Q: What does r2SCAN give for alpha-Sn (Fd-3m, no. 227)?
A: The N(E) within ~0.4 eV of E_F is 0.062 states/eV per atom and the max. Γ phonon freq. (computed cell) is 188.9 1/cm.

Task: estimate the PBEsol result for TiIrRhPt (Pmmm).
Answer: N(E) within ~0.4 eV of E_F 0.547 states/eV per atom, max. Γ phonon freq. (computed cell) 253.6 1/cm and mixing enthalpy with respect to P4/mmm TiIrPt2 and P4/mmm TiIrRh2 -39.99 meV per atom

Q: What does LDA give for the Au-Sn compound AuSn (P2/m, no. 10)?
A: The N(E) within ~0.4 eV of E_F is 0.404 states/eV per atom.

Q: What does HSE06 give for the Au-Zn compound AuZn (Pmma, no. 51) (remark: doubtful)?
A: The N(E) within ~0.4 eV of E_F is 0.200 states/eV per atom and the max. Γ phonon freq. (computed cell) is 168.7 1/cm.

Task: estimate the PBEsol result for BaCd3O4 (barium cadmium oxide) (Cmmm, no. 65).
Answer: N(E) within ~0.4 eV of E_F 0.132 states/eV per atom and max. Γ phonon freq. (computed cell) 517.9 1/cm

Task: estimate the r2SCAN-L result for Y2Ag2Te (yttrium silver telluride) (Amm2, no. 38).
Answer: N(E) within ~0.4 eV of E_F 0.869 states/eV per atom

Q: What does PBEsol give for the Cr-Co compound CrCo3 (Pm-3m, no. 221) (keeping the CrPd3 lattice)?
A: The N(E) within ~0.4 eV of E_F is 1.883 states/eV per atom, the spin polarization near the Fermi level is -37.98 %, the max. Γ phonon freq. (computed cell) is 150.0 1/cm and the maximum spin magnetic moment on a single atom is 3.233 μ_B.

Q: What does r2SCAN give for the La-Sc-Rh-Zn compound LaSc2RhZn2 (I4mm, no. 107)?
A: The N(E) within ~0.4 eV of E_F is 0.745 states/eV per atom and the max. Γ phonon freq. (computed cell) is 244.2 1/cm.

Task: estimate the SG4 result for Nb4NiRu (P2/m).
Answer: N(E) within ~0.4 eV of E_F 1.075 states/eV per atom

Task: estimate the r2SCAN+SOC result for Ta2Nb4Mo3W3 (I4/mmm).
Answer: N(E) within ~0.4 eV of E_F 0.723 states/eV per atom and mixing enthalpy with respect to P4/mmm TaNb2Mo3 and P4/mmm TaNb2W3 1.786 meV per atom

Task: estimate the HISS result for Hf4TaNbC6 (hafnium tantalum niobium carbide) (C2/m, no. 12).
Answer: N(E) within ~0.4 eV of E_F 0.174 states/eV per atom

Task: estimate the r2SCAN result for NbZr3Ti2N6 (P-3m1).
Answer: N(E) within ~0.4 eV of E_F 0.385 states/eV per atom

Q: What does LDA give for the Mn-Ru-Al compound MnRu2Al (R-3m, no. 166)?
A: The N(E) within ~0.4 eV of E_F is 0.500 states/eV per atom and the maximum spin magnetic moment on a single atom is 2.382 μ_B.

Q: What does BEEF-vdW give for HfTa3Pd2Si4 (hafnium tantalum palladium silicide) (Cm, no. 8)?
A: The N(E) within ~0.4 eV of E_F is 0.329 states/eV per atom and the mixing enthalpy with respect to Immm Hf2PdSi2 and Immm Ta2PdSi2 is -10.73 meV per atom.

Q: What does PBEsol give for the Ca-In-Pd compound CaIn3Pd4 (Im-3m, no. 229)?
A: The N(E) within ~0.4 eV of E_F is 0.423 states/eV per atom and the max. Γ phonon freq. (computed cell) is 240.7 1/cm.

Q: What does PBEsol give for CrS2 (Pa-3)?
A: The N(E) within ~0.4 eV of E_F is 0.319 states/eV per atom, the spin polarization near the Fermi level is -80.27 % and the maximum spin magnetic moment on a single atom is 2.183 μ_B.